Simulation summary

Within ωB97X-D3(BJ), gaseous WHCl4⁺ (singlet, cation of: tetrachlorohydridotungsten) is found to have a maximum bond angle θ(Cl-W-H) of 120 deg.
Within ωB97X-D3(BJ), gaseous WH2Cl3⁺ (singlet, cation of: trichlorodihydridotungsten) is found to have a maximum bond angle θ(Cl-W-H) of 127 deg and a H–W–H angle of 59 deg.